Computed values

1. VO2Te in C2/m, no. 12: r2SCAN+U+rVV10 mean V Bader volume 7.4 Å³, mean O Bader volume 13.6 Å³, mean Te Bader volume 29.6 Å³
2. CsTi2Br9 in P2/c, no. 13: r2SCAN+rVV10 electric field gradient Vzz at Cs 1.38 ×10²¹ V/m², Cs quadrupolar asymmetry parameter ηQ 0.44, absolute value of the nuclear quadrupole coupling constant of cesium 0.115 MHz, highest ν_NQR(Cs) 0.024 MHz, electric field gradient Vzz at Ti 1.07 ×10²¹ V/m², Ti quadrupolar asymmetry parameter ηQ 0.50
3. TlZn2PuCl8 in R-3, no. 148: r2SCAN+U shortest Zn–Cl distance 2.18 Å, shortest Pu–Cl distance 2.74 Å, shortest Tl–Cl distance 3.68 Å
4. Pb2HgCl4 in C2/m: r2SCAN+rVV10 electron DOS mass mde 0.35 m₀, effective density of states in the conduction band at 300 K 5.3e+18 cm^-3, energy separation to the next conduction band 2.09 eV, hole effective mass 0.55 m₀, hole density-of-states effective mass 1.4 m₀, valence band effective density of states Nv at 300 K 4e+19 cm^-3
5. Tl2PaU2Se6 in C2/m, no. 12: r2SCAN+rVV10 mean atomic volume 32.1 Å³/atom
6. Cs3Sn2Br3Cl4 in Immm, no. 71: r2SCAN+rVV10 me*[010] 0.071 m₀, effective electron mass in the a direction 0.98 m₀
7. TiMnRhGe in F-43m, no. 216: r2SCAN shifted to the HSE06 gap optical absorption coefficient for vertical transitions at a wavelength of 589 nm 11 per μm, ideal solar cell efficiency for a 0.5 μm thick absorber with direct absorption only 18.6 %
8. CrRh6Zn5 in Cmmm, no. 65: r2SCAN number of electrons in occupied 3d states per Cr atom 4.8, normalized first moment of the occupied Cr 3d projected density of states about EF -2.09 eV, number of electrons in occupied 4d states per Rh atom 8.6, normalized first moment of the occupied Rh 4d projected density of states about EF -2.19 eV, number of electrons in occupied 3d states per Zn atom 10, normalized first moment of the occupied Zn 3d projected density of states about EF -6.78 eV